Simulation summary

## amorphous In-Ga-O with In:Ga = 3:1, In atom (neighbours O at 2.07, 2.11, 2.22 and 2.32 Å; H at 1.97 Å; nearest metal In at 3.33 Å; 1.97 Å from the defect) at an O vacancy holding one H (charge -1; as H on metal; the missing O was bonded to 4 In; nearest metals In at 2.0 Å, In at 2.3 Å, In at 2.3 Å, In at 2.3 Å and In at 3.6 Å)
LAK on r²SCAN geometries results
remark: such values missed their lab check, which had only other elements; a learned potential made the glass; it may ionize in a larger cell; metals trap two of the electrons, and in HSE06 such forms are almost never as stable as charge +1
indium-115 quadrupolar coupling C_Q: 233 MHz
η (EFG): 0.82

## MgF2 surface with (110) orientation, ligand transfer F* + TiCl4 → Cl* + TiFCl3, which hands Cl to a top Mg atom (originally bonded to 5 F), 1.58 nm² supercell
ωB97M-V//r²SCAN+rVV10 results
remark: not checked against measurements
E_ads of the reactant prior to reaction (more negative = stronger binding): -1.46 eV

## non-crystalline InGaZnO4, O atom (bonded to 1 In and 2 Ga; 2.89 Å from the defect) at an O vacancy holding one H (charge -1; as H on metal; the missing O was bonded to 1 In, 2 Ga and 1 Zn; nearest metals Zn at 1.9 Å, Ga at 1.9 Å, In at 2.5 Å, Ga at 2.9 Å and Ga at 3.1 Å)
DFT (r2SCAN) results
remark: such values missed their lab check; a learned potential made the glass; it may ionize in a larger cell; metals trap two of the electrons, and in HSE06 such forms are almost never as stable as charge +1; includes a lasting rearrangement of the glass
C_Q (e²qQ/h) of ¹⁷O: 4.84 MHz
η (EFG): 0.17

## tetragonal (P42/nmc) ZrO2 with Y on 6.25% of the cation sites and V on 6.25% of the cation sites, stress-free, one quasi-random Zr28Y2V2O64 cell
hybrid DFT (HSE06) results
remark: not checked against measurements; the tetragonal cell is distorted, and is tetragonal only on average
theoretical VBM–CBM gap (counting any defect levels): 4.27 eV

## bimolecular oxidative-addition reaction between Mo(C6H6)(CO)2(g) and CH4(g) producing MoH(C6H6)(CH3)(CO)2(g)
ωB97M-V//ωB97X-D3(BJ) results
Eckart tunneling correction factor for the highest transition state at 100 °C: 1.6
Eckart tunneling correction factor for the highest transition state at 200 °C: 1.3
Eckart tunneling correction factor for the highest transition state at 300 °C: 1.2
Eckart tunneling correction factor for the highest transition state at 400 °C: 1.2

## Ge-for-Ga substitution at a Ga dangling bond with three N back-bonds near the interface of Si3N4 on polar Al0.25Ga0.75N surfaces, in Al0.25Ga0.75N, 0.6 Å from the metal-polar Al0.25Ga0.75N(0001)/Si3N4 interface (no. 1)
hybrid DFT (HSE06) results
remark: one site in one model; this method missed its lab check
isotropic part of the 29Si hyperfine tensor at the atom with the largest spin, charge state -1: -1380.6 MHz

## regular Si–Si bond carrying 2 additional Cl atoms, near the SiO2/Si(001) interface (structural model 2), located in Si, interface 1 at a distance of 1.9 Å
HISS results
remark: one site in one model; its depth differs with its charge; not checked against measurements
binding energy of 2 Cl relative to free atoms (positive = bound), in charge state 0 before and after: 4.06 eV
binding energy w.r.t. 2 gas-phase Cl atoms (positive when bound), Fermi level at the valence band edge of Si: 4.06 eV
E_b(2 Cl), free-atom reference, positive if bound, E_F = E_VBM + E_g/2 of Si: 4.06 eV
energy gained on binding 2 isolated chlorine atoms, Fermi level at the CBM of Si: 4.06 eV

## polar Pca2_1 Hf0.5Zr0.5O2(001) slab between the N faces of two TiN(111) electrodes shorted together, 8 cation planes thick, ordered alloy, rock-salt TiN strained to fit the film, abrupt single-domain model, polarization counted from cubic fluorite, with 1/2 H added for each outermost cation at its top interface, polarized toward the top interface, at the interface that the polarization points toward
r²SCAN+rVV10 results
remark: not checked against measurements; an electrode reconstructed; the film reconstructed here
film–electrode spacing, measured from the outermost cations to the first electrode plane: 2.16 Å
first-layer buckling of the electrode: 0.20 Å
Bader charge summed over the near half of the electrode, per interface area: -5.17 e/nm²
mean H Bader charge (outermost H sites of the film): 0.56 e
mean O Bader charge (outermost O sites of the film): -1.28 e
furthest extent of the film's hydrogen beyond its last cation layer towards the electrode: 1.28 Å

## supported Fe_4 cluster on a single layer of MoSe2
r²SCAN+rVV10 results
remark: this method missed its lab check; reactions weren't searched for, so a lower one may exist
energy of a surface-bond-breaking form relative to the ground-state intact form: -2.77 eV

## gaseous Zr(CH3CH(CH3)O)Cl3
ωB97X-D3(BJ) results
μ_tot: 4.06 D

## α-quartz SiO2(10-10) with 7.6 vicinal silanols per nm², surface O atom (bonded to H, and to O of the adsorbate; accepting an H bond from O, donating an H bond to O; 0.5 Å above the adsorbate-free surface's top heavy atom) beside reacted atomic O (turned into HO2 (with OH from the slab, on Si)), coverage 0.76 per nm²
r²SCAN+rVV10 results
remark: other products may be lower
O–H bond length: 0.99 Å
O–O_ads bond length: 1.46 Å
H-to-acceptor distance in the hydrogen bond received from oxygen: 1.78 Å
d(H···O) of the donated H-bond: 1.74 Å

## O_As near the Al2O3/As-terminated In0.5Ga0.5As(001) interface, distance into In0.5Ga0.5As from interface 1 of 4.4 Å, interface 1 being the upper (001) face of In0.5Ga0.5As with As termination, against Al2O3, neighbours 2 Ga + 2 In
TASK results
remark: one site in one model; shallow levels aren't counted; includes a wider rearrangement of the stack
preferred charge state in the p-type limit (Fermi level at the In0.5Ga0.5As VBM): 1 e
stable charge state for the Fermi level at the In0.5Ga0.5As conduction band minimum: -1 e

## pristine MgO (100) facet, surface Mg atom (bonded to 5 O, and to N of the adsorbate; 0.1 Å above the adsorbate-free surface's top heavy atom; one of 2 alike) beside intact adsorbed SiMe2(NMe2)2, adsorbed at an areal density of 0.71/nm²
HSE06 ΔSCF on r²SCAN+rVV10 geometries results
remark: its lab check passed, but had no case like this
ΔE_B(Mg 2p3/2) relative to the substrate line: 0.55 eV

## amorphous In-Ga-O with In:Ga = 1:2, In atom (bonded to 6 O; 3.27 Å from the defect) at interstitial H (charge +1; as a hydroxyl; nearest metals Ga at 2.3 Å, Ga at 2.4 Å, In at 2.5 Å, Ga at 3.0 Å and In at 3.0 Å)
LAK on r²SCAN geometries results
remark: such values missed their lab check, which had only other elements; a learned potential made the glass
indium-115 quadrupolar coupling C_Q: -121 MHz

## wurtzite gallium nitride (space group P6_3mc), Sc_Ga-N_i pair, charge 0, spin 1/2, about C1 symmetry, nucleus: Ga with 4 N at 1.84 to 1.93 Å, 1.84 Å from the atom with the most spin
PBEsol on HSE06 geometries results
remark: the isotropic part lacks core polarization
⁶⁹Ga isotropic hyperfine coupling: -53.5 MHz
axial hyperfine coupling constant b of ⁶⁹Ga (with A∥ = a + 2b): 1.75 MHz

## Si diffusion along the Σ5 (001) twist grain boundary in bcc Mo
DFT-PBEsol results
remark: the same calculation in r2SCAN missed its lab check
substitutional Si energy relative to the most stable Si site there: 0.00 eV
energy of the Si_Mo–v_Mo pair above the most favourable Si configuration there: 1.45 eV
energy of interstitial or interstitialcy Si above the most favourable Si configuration there: 1.15 eV

## fluorite calcium fluoride, interstitial nitrogen diffusion, path: the lowest for long-range travel, charge +1
DFT (r2SCAN) results
remark: the supercell may bias an open shell's anisotropy; not checked against measurements
diffusion barrier at -1.5% volume change under isotropic (hydrostatic) strain: 0.674 eV
diffusion barrier at +1.5% volume change under isotropic (hydrostatic) strain: 0.685 eV
migration energy at -2% biaxial strain in the (001) plane for the most favorable orientation: 0.671 eV
migration energy at +2% biaxial strain in the (001) plane for the most favorable orientation: 0.689 eV
migration energy at -1% strain under uniaxial stress along [110], most favorable orientation: 0.678 eV
migration energy at +1% strain under uniaxial stress along [110], most favorable orientation: 0.681 eV

## amorphous Ga-Zn-O with Ga:Zn = 1:2, O atom (bonded to 1 Ga and 2 Zn; 3.36 Å from the defect) at interstitial H (charge -1; as H on metal; nearest metals Zn at 1.7 Å, Ga at 1.7 Å, Zn at 2.7 Å, Zn at 3.0 Å and Zn at 3.1 Å)
DFT (r2SCAN) results
remark: not checked against measurements; a learned potential made the glass; usually not the lowest form at this charge; without the cell's charged background, about 0.2 eV higher per unit of positive charge; with the core hole its sign may differ
initial-state O 1s binding energy relative to the average for oxygen in the defect-free film: -0.42 eV
defect-induced initial-state shift in the O 1s binding energy of the same atom: 0.07 eV

## Re/1H-MoSe2 free-standing monolayer with a four-Se vacancy cluster made of two adjacent empty columns (one Re atom)
rev-vdW-DF2 on r²SCAN+rVV10 geometries results
remark: the same calculation in r2SCAN+rVV10 missed its lab check
binding energy at the most stable site, relative to the free atom (positive = bound): 6.31 eV
energy of the lowest-energy site referenced to the adatom on the pristine sheet: -4.91 eV

## gas-phase dissociative ionization e⁻ + SbMe2Ph → SbMePh + CH3⁺ + 2 e⁻
CCSD(T)//ωB97X-D3(BJ) results
remark: not checked against measurements
reaction threshold energy from thermochemistry at 0 K: 12.26 eV

## amorphous multicomponent oxide with In, Ga and Zn cations in a mole ratio of 2:1:3, Zn atom (bonded to 4 O; 2.66 Å from the defect) at interstitial H (charge -1; as H on metal; nearest metals Zn at 1.7 Å, Zn at 1.7 Å, Zn at 2.6 Å, Zn at 2.7 Å and Zn at 3.0 Å)
HSE06 on r²SCAN geometries results
remark: such values missed their lab check; a learned potential made the glass; usually not the lowest form at this charge; includes a lasting rearrangement of the glass
⁶⁷Zn NMR quadrupolar coupling parameter C_Q: 30.6 MHz

## reactant complex of the gas-phase abstraction Ru(C2H5)Cp(CO)2 + O → Ru(CH3CH)Cp(CO)2 + OH, triplet spin state
PW6B95-D3(BJ)//ωB97X-D3(BJ) results
remark: not checked against measurements
relative enthalpy at 298 K (vs. separated reactants): -40.7 kJ mol⁻¹

## amorphous ZrSiO4, reaction Si-O + NH3 → Si-NH2 + H-O of one molecule with one Si-O bond, at one 1.64 Å bond picked for a low transition state, with the attacked Si bonded to 4 O, and the leaving O to 1 Si and 2 Zr at angles of 100° and 137° to the bond
transition-state theory on r²SCAN+rVV10 results
remark: not checked against measurements; a learned potential made the glass; other bonds change too; may be several orders of magnitude too high; the search is unsure in glasses with a metal; no tunnelling or back reaction
reaction rate per bond at 25 °C in equilibrium with a gas reservoir at 1 bar (log10 of the value in s⁻¹): -5.8

## amorphous In-Zn-O with In:Zn = 1:3, O atom (bonded to 1 In and 3 Zn; 3.01 Å from the defect) at interstitial H (charge -1; as a hydroxyl; nearest metals Zn at 2.4 Å, Zn at 2.9 Å, In at 2.9 Å, Zn at 2.9 Å and In at 3.0 Å)
HSE06 on r²SCAN geometries results
remark: such values missed their lab check; a learned potential made the glass; it may ionize in a larger cell; metals trap two of the electrons, and in HSE06 such forms are almost never as stable as charge +1; includes a lasting rearrangement of the glass
C_Q (e²qQ/h) of ¹⁷O: -2.73 MHz

## H-passivated Si(100)-2×1 surface made up of H–Si–Si–H dimers, band of the symmetric C-H stretch of CH3 bonded to N (2 modes per cell) at the reacting site after the step Si-H* + Mo(NtBu)2(NMe2)2 → Si-Mo(NtBu)2(NMe2)* + HNMe2, 1.2 nm² surface cell
r²SCAN+rVV10 results
remark: not checked against measurements; the product may have lower forms
IR intensity per cell from the dynamic dipole normal to the surface: 31 km/mol

## monoclinic ZrO2 (space group P21/c), Ge on Zr's site next to a vacancy of O, charge +1, spin 1/2, on the O site with 3 Zr at a mean 2.09 Å, about C1 symmetry, nucleus: Ge with 4 O at 1.82 to 2.09 Å, part of the defect and with the most spin
PBEsol on HSE06 geometries results
remark: this charge is never the stable one; the isotropic part lacks core polarization
a_iso(⁷³Ge): -796 MHz
⁷³Ge dipolar hyperfine constant T (A∥ = a_iso + 2T): -11.4 MHz

## MgZnO2(Pmc21):Ge_Mg 12.5%, 2.6×10²¹ cm⁻³, ordered alloy phase, periodic dopants in the neutral charge state, undoped r2SCAN lattice vectors, spin-orbit effects omitted
DFT (r2SCAN) results
remark: not checked against measurements; the host is distorted throughout the cell; the valence band edge is ill-defined
doping-induced shift of the lowest sublevel of the split valence band edge: -0.268 eV
spectral weight in the lowest-energy level arising from valence band edge splitting: 46 %
energy of the second-lowest VBM-derived level in the doped crystal relative to the undoped VBM: 0.179 eV
VBM spectral weight (second split component from the bottom): 34 %

## HfO2 (amorphous, 6.7 surface OH per nm²), surface Hf atom (bonded to 6 O, and to C of the adsorbate; 3.1 Å below the adsorbate-free surface's top heavy atom; one of 2 alike) beside intact adsorbed CH2, adsorbed at an areal density of 0.84/nm²
r²SCAN on r²SCAN+rVV10 geometries results
remark: one small patch, and a learned potential made the glass; at best metastable, as a reacted form is lower; a bond of the surface opens
Q_Bader of Hf (ground state): 2.62 e
Q_Bader of Hf (final state, incl. core-hole charge): 2.73 e
spread of the Hf 4f7/2 initial-state shifts across like atoms (highest minus lowest): 0.05 eV

## Ru (space group P63/mmc), off-center F on Ru's site
DFT (r2SCAN) results
ΔV_rel, 216-site supercell: 0.5 Å³
minimum interatomic distance between the defect atom and Ru: 2.15 Å
off-centre displacement of the F defect atom from its site: 0.73 Å
net atomic charge of the F defect atom from Bader analysis: -0.68 e

## gaseous Ni(dmae)2⁻, anion of: bis(2-dimethylaminoethoxo)nickel
ωB97M-V//ωB97X-D3(BJ) results
lowest-energy spin multiplicity: 2

## amorphous In-Zn-O with In:Zn = 2:1, 96 O atoms, undefected host, quenched structure no. 8
HSE06 on r²SCAN geometries results
remark: such values missed their lab check; a learned potential made the glass
avg. ¹⁷O QCC magnitude (C_Q, all sites): 3.00 MHz
site-averaged magnitude of the ¹⁷O NMR quadrupolar coupling C_Q (23 sites with 3 metal atoms in the first coordination shell): 4.77 MHz
site-averaged magnitude of the ¹⁷O NMR quadrupolar coupling C_Q (73 sites with 4 metal atoms in the first coordination shell): 2.44 MHz

## w-aluminum nitride, Li_Al-Mg_Al pair, ground-state configuration in each charge state
DD-r²SCAN results
remark: the pair may not be bound; not checked against measurements
lowest principal value of the force dipole tensor at defect charge q = -2, Fermi level at the top of the valence band (positive when it dilates the crystal): -5.4 eV
intermediate principal value of the elastic dipole tensor (positive = expansive) for charge state -2, Fermi level at the VBM: 22.6 eV
elastic dipole tensor, max. principal value (q = -2, E_F at VBM, > 0 for expansion): 22.8 eV